Q: What does PBEsol give for the band of the O-H stretch of OH bonded to Ga (one mode per cell) at the reacting site before the step O-H* + O-ZnEt* → (O)2Zn* + C2H6 (earlier: ZnEt2 binds at O-H and loses Et as C2H6) on amorphous InGaZnO4 slab bearing 6.9 OH per square nanometer of surface (1.2 nm² surface cell) (remark: one small patch, and a learned potential made the glass)?
A: The average length of the stretching bonds is 0.972 angstrom.

Q: What does PBEsol give for the band of the O-H stretch of weakly hydrogen-bonded OH bonded to Si (one mode per cell) at the reacting site before the step Al-O-H* + Hf(NMe2)4 → Al-O-Hf(NMe2)3* + HNMe2 (earlier: AlMe3 monomer binds at O-H and loses Me as CH4, then H2O replaces the grafted group's Me with OH, releasing CH4 (twice)) on α-cristobalite SiO2(101) with a single-silanol density of 4.9 nm⁻² (1.6 nm² surface cell)?
A: The average length of the stretching bonds is 0.975 angstrom.

Q: What does PBEsol give for the band of the O-H stretch of OH bonded to two Al (the higher in wavenumber of 2 such; 2 modes per cell) at the reacting site before the step O-H* + Ru(EtCp)2 → O-Ru(EtCp)* + EtCpH on hydroxylated α-Al2O3(0001) surface with 15.3 bridging OH groups per nm² (1.4 nm² surface cell)?
A: The average length of the stretching bonds is 0.968 angstrom.

Task: estimate the r2SCAN+rVV10 result for the band of the O-C stretch of CH3 bonded to O (mixed with the C-C stretch of CH2 bonded to C and Si; 3 modes per cell) at the reacting site after the step Si-H* + Si(nPr)(OMe)3 → Si-Si(nPr)(OMe)2* + MeOH on Si(100)-(2×1), with one H on each dimer atom (1.2 nm² cell) (remark: the product may have lower forms).
Answer: average length of the stretching bonds 1.421 angstrom, Cartesian harmonic force constant k coupling the two atoms along their bond 20.5 eV/Å² and weight of the assigned motion in the band 52 %